Calculated properties

Q: What does ωB97M-V//ωB97X-D3(BJ) give for gas-phase cleavage of Ru(C2H4)(CO)4⁺ into Ru(C2H4)(CO)3 and CO with charge retention on CO (remark: not checked against measurements)?
A: The dissociation energy at 0 K is 8.27 eV.

Task: estimate the RPBE on r2SCAN geometries result for Cr on Al's site at the antiphase boundary on (110) in RhAl [Pm-3m] (with a shift of 1/2[1-11], after sliding sideways from the ideal structure) (remark: not checked against measurements).
Answer: segregation energy (on the site nearest the fault plane, negative if bound) 0.102 eV

Task: estimate the hybrid DFT (HSE06) result for La,Si-codoped polar orthorhombic (Pca2_1) ZrO2 with La on 6.25% and Si on 3.12% of the cation sites and compensating vacancies on 1.56% of the O sites (no applied stress, one SQS realization with cell contents Zr29La2SiO63) (remark: not checked against measurements; the polar phase is strongly distorted).
Answer: lattice constant a 5.289 Å, lattice constant b 5.102 Å and lattice constant c 5.128 Å

Task: estimate the r2SCAN+rVV10//rev-vdW-DF2 result for *Al(CH3)2Cl2 → *Al(CH3)Cl2 + *CH3 on the Al-terminated (100) facet of RuAl (remark: this method puts whole depositions too far uphill).
Answer: reaction energy (each species adsorbed separately) 0.00 eV

Q: What does r2SCAN+rVV10 give for pseudomorphic rhenium on palladium (111) (3 monolayers) (remark: the slab's magnetism may be an artefact)?
A: The work function is 5.29 eV, the shortest distance from the first layer to substrate Pd is 2.68 Å, the Bader charge per atom of the first layer is 0.19 e, the magnitude of the top layer's Hirshfeld spin moment per atom is 0.00 μB and the top layer's d-band centre relative to the Fermi level is -0.70 eV.

Q: What does RPBE//r2SCAN+rVV10 give for the reaction OH(surface) + HF(g) → F(surface) + H2O(g) on F-substituted hydroxylated hexagonal La2O3(0001) (rearranged OH termination, 10.0 OH replaced per nm²) (periodic surface cell, 1.20 nm² in area) (remark: not checked against measurements; a rebuilt layer, which a real surface needn't reach)?
A: The mean reaction energy (from zero up to this coverage) is -0.84 eV and the mean reaction energy (from 7.5 per nm² up to this coverage) is -0.76 eV.

Q: What does rev-vdW-DF2//r2SCAN+rVV10 give for the reaction Ge-H* + BuSH → Ge-SBu* + H2 (BuSH = butanethiol) on Si0.5Ge0.5(100)(2×1) at 1 ML H coverage (one H on each dimer atom) (1.22 nm² of surface per supercell) (remark: not checked against measurements; one random arrangement of the alloy)?
A: The reaction energy (from the separated reactants to the adsorbed products) is -0.66 eV, the reaction energy (from the separated reactants to the separated products) is -0.62 eV and the desorption energy of the gaseous product is 0.04 eV.

Q: What does optB88-vdW//rev-vdW-DF2 give for the reaction HCOOH* → HCOO* + H* on Mo(110) precovered with 6.2 O per nm² (1.12 nm² cell) (remark: the same calculation in rev-vdW-DF2 missed its lab check on clean surfaces' barriers; the layer rearranges into a higher form than its reference, and a lower one may exist; the barrier may be too high, as the path starts above the reactants' lowest state)?
A: The activation barrier from the adsorbed reactant is 0.49 eV.

Task: estimate the LAK on r2SCAN geometries result for an O atom (bonded to 2 Ga and 1 Zn; 2.78 Å from the defect) at an O vacancy holding two H (charge +2; as one H on metal and a hydroxyl; the missing O was bonded to 2 Ga and 1 Zn; nearest metals Ga at 1.8 Å, Ga at 1.9 Å, Zn at 2.5 Å, Zn at 3.9 Å and Ga at 3.9 Å) in a-InGaZnO4 (remark: such values missed their lab check; a learned potential made the glass).
Answer: quadrupole coupling C_Q of ¹⁷O 4.44 MHz

Task: estimate the hybrid DFT (HSE06) result for a Mg substitutional on Si next to a B substitutional on Si in α-quartz silicon dioxide (defect charge 0, electron spin 1/2, point symmetry ~C1).
Answer: net spin on all the B atoms 0.00 electrons, net spin on all the Mg atoms 0.00 electrons, net spin on all the O atoms 1.00 electrons and net spin on all the Si atoms 0.00 electrons

Q: What does hybrid DFT (HSE06) give for Mo on Ga's site in GaAl7N8 [Cm] (an ordered alloy)?
A: The zero phonon line (electron capture at charge +2) is 3.67 eV, the relaxation energy (electron capture at charge +2) is 0.76 eV, the mean phonon energy (electron capture at charge +2) is 96 meV, the lower bound on the Huang Rhys factor (electron capture at charge +2) is 7.9, the classical barrier to nonradiative capture (electron capture at charge +2) is 2.79 eV and the emission peak if radiative (electron capture at charge +2) is 2.91 eV.

Q: What does ωB97M-V//ωB97X-D3(BJ) give for the gas-phase dissociation In(NHMe) → In + NHMe (remark: not checked against measurements)?
A: The bond dissociation energy at 0 K is 2.66 eV.

Q: What does CCSD(T)//ωB97X-D3(BJ) give for the gas-phase dissociative electron attachment e⁻ + MoOClBr → MoClBr + O⁻ (remark: not checked against measurements; some of this molecule's thresholds have a large triples correction)?
A: The thermochemical threshold energy at 0 K is 5.39 eV.

Q: What does LAK on r2SCAN geometries give for an O atom (of a hydroxyl; neighbours Ga at 1.88 Å (which has 4 O), Zn at 1.99 Å (4 O); H at 0.989 Å; 0.99 Å from the defect) at interstitial H (charge +1; as a hydroxyl; nearest metals Ga at 2.4 Å, Zn at 2.4 Å, Zn at 2.4 Å, Zn at 2.7 Å and Zn at 2.9 Å) in amorphous Ga-Zn oxide (Ga:Zn = 1:2) (remark: such values missed their lab check; a learned potential made the glass; includes a lasting rearrangement of the glass; the sign means little, as η is near 1)?
A: The quadrupole coupling C_Q of ¹⁷O is 5.45 MHz and the field-gradient asymmetry η is 0.92.

Q: What does transition-state theory with Eckart tunneling on r2SCAN-D4//ωB97X-D3(BJ) give for the gas-phase reaction Ru(tmm)(CO)2 + Si(OH)(CH3)(OSiH3)2 → RuH(OSi(CH3)(OSiH3)2)(tmm)(CO)2 (second reactant: a molecular model of a silanol beside a methyl; surface modeled: a low-k organosilicate; tmm: trimethylenemethane) (remark: not checked against measurements; in ωB97M-V at 300 °C it's limited by the product's own Gibbs energy, so only an upper bound; the pair has a much lower bound form, so the molecule may stay on the site instead; a species has a lower, rearranged form; needs a change of spin, so may be far slower; a species is a high-lying triplet, not what would really form)?
A: The log10 of the rate constant in cm³ molecule⁻¹ s⁻¹ (100 °C, singlet path, high-pressure limit) is -32.6, the log10 of the rate constant in cm³ molecule⁻¹ s⁻¹ (200 °C, singlet path, high-pressure limit) is -28.9, the log10 of the rate constant in cm³ molecule⁻¹ s⁻¹ (300 °C, singlet path, high-pressure limit) is -26.5 and the log10 of the rate constant in cm³ molecule⁻¹ s⁻¹ (400 °C, singlet path, high-pressure limit) is -24.7.

Task: estimate the rev-vdW-DF2//r2SCAN+rVV10 result for the reaction RuO2(μ-O)2* + H2 → RuHO(OH)(μ-O)2* on amorphous Si3N4 with 4.3 NH2 and 4.3 NH per nm², carrying the product of RuO4 → RuO4* (with new covalent bonds) (1.16 nm² of surface per supercell) (remark: not checked against measurements; its edge-sharing tetrahedra may be unusually reactive; one patch of a glass that a learned potential made; the precursor's own reaction is doubtful; the slab has a lower form).
Answer: reaction energy (from the separated reactants to the adsorbed products, with the surface annealed) -0.26 eV

Task: estimate the ωB97M-V/SMD//B3LYP-D4 result for TS1 of aqueous Si-N scission by OH⁻ (silicon nitride modeled as the cluster Si(NHSiH3)(NH2)2-NH2) (3 further explicit waters, etchant at 1 mol/L, associative path; at this point: Si-O forms).
Answer: Si-N Wiberg bond order (bond to the leaving group) 0.81, intrinsic atomic orbital charge on the central Si 1.71 e, intrinsic atomic orbital charge on the leaving N -1.04 e and Si-O Wiberg bond order (forming bond) 0.18

Task: estimate the DFT (LDA) result for Ca-substituted SrTiO3 perovskite (1 Ca replacing Ti, 1 O vacancy, 8-f.u. cell) (most stable arrangement identified, P1 cell fully relaxed at 0 GPa) (remark: not checked against measurements).
Answer: calculated band gap 1.95 eV

Q: What does RPBE on rescaled r2SCAN geometries give for a free-standing wire, 0.62 nm across and running along [2-1-10], of ruthenium metal [P63/mmc, #194] (6 atoms in one repeat length) (remark: this method missed its lab check on elements' work functions)?
A: The work function is 4.26 eV.

Q: What does HISS give for a-In-Ga-Zn-O with an In:Ga:Zn atomic ratio of 1:2:1 (remark: a learned potential made the glass; larger cells give narrower gaps)?
A: The calculated gap with tail states is 3.67 eV.

Q: What does scalar-relativistic MP2 give for the isolated neutral F–Na diatomic system (lowest state found, classical two-body scattering using the repulsive portion of V(R), COM collision energy) (remark: not checked against measurements)?
A: The momentum-transfer cross section (at 100 eV) is 1.90 Å², the momentum-transfer cross section (at 300 eV) is 0.932 Å², the momentum-transfer cross section (at 1000 eV) is 0.408 Å² and the momentum-transfer cross section (at 3000 eV) is 0.156 Å².

Q: What does DFT (LDA) give for hexagonal wurtzite AlN having Zn on 18.8% of its cation sites and compensating vacancies on 6.25% of its N sites (zero stress, single Al39Zn9N45 SQS, monodomain state) (remark: not checked against measurements)?
A: The piezoelectric constant e33 is 1.49 C/m², the piezoelectric constant e31 is -0.53 C/m², the piezoelectric constant e15 is -0.33 C/m² and the piezoelectric constant e31,f of a clamped film is -1.05 C/m².

Task: estimate the DFT (r2SCAN) result for In4Sr [C2/m, #12] (crystal structure from r²SCAN, cell edges b, c, a in order of increasing length).
Answer: mean Fermi velocity 7.77 ×10⁵ m/s

Task: estimate the r2SCAN-D4//PBE0-D3(BJ) result for the gas-phase reaction SeH(NCO) → Se + HNCO (remark: not checked against measurements; the products need a change of spin).
Answer: activation enthalpy at 298 K (one step) 166.9 kJ/mol